DFT results

* RbAgFeCl5 in C2/c, monoclinic: r²SCAN+U+rVV10 CBM effective mass 34.00 m₀
* LaCeSe3 in Pnma, orthorhombic: r²SCAN+rVV10 ΔH_f -2.30 eV atom⁻¹
* Y3Zr2NbN6 in C2/m: r²SCAN per-atom electron population of the occupied Y(4d) states 1.6, centroid of the occupied Y 4d PDOS (E_F = 0) -3.94 eV, per-atom electron population of the occupied Zr(4d) states 2.3, centroid of the occupied Zr 4d PDOS (E_F = 0) -4.28 eV, per-atom electron population of the occupied Nb(4d) states 3.4, centroid of the occupied Nb 4d PDOS (E_F = 0) -3.54 eV
* ordered Cs0.25K0.75Br in Cmmm, orthorhombic: r²SCAN+rVV10 m*_h,a 2.1 m₀, m_h* (∥ c) 2.9 m₀, hole eff. mass (b direction) 7.5 m₀
* K2Ir(IO3)6 in R-3, rhombohedral: r²SCAN per-atom electron population of the occupied O(2p) states 4.8, occupied O 2p band center relative to the valence band maximum -3.36 eV
* Hf2Co2Zn3 in C2/m, monoclinic: r²SCAN modulus of the cobalt nuclear quadrupole coupling e²Qq/h 28.8 MHz, highest ν_NQR(Co) 6.16 MHz
* LuRh2 Laves phase: r²SCAN spectral reflectance R(λ) at 450 nm 59 %, spectral reflectance R(λ) at 550 nm 61 %, spectral reflectance R(λ) at 633 nm 68 %, spectral reflectance R(λ) at 650 nm 69 %
* La3Ru4P4 in Immm, orthorhombic: r²SCAN Ru–P nearest-neighbor distance 2.36 Å, La–P nearest-neighbor distance 3.05 Å
* BaCuIrO6 in C2, monoclinic: HSE theoretical direct band gap 1.78 eV
* Na8SnP4 in Fd-3m, cubic: HSE theoretical electronic band gap 1.32 eV
* Gd(SH)3 in P6_3/m, hexagonal: r²SCAN H–S nearest-neighbor distance 1.34 Å, Gd–S nearest-neighbor distance 2.91 Å
* cobalt(II) iodate in P2_1, monoclinic: r²SCAN Bader volume averaged over Co sites 9.1 Å^3, Bader volume averaged over I sites 16.5 Å^3, Bader volume averaged over O sites 15.1 Å^3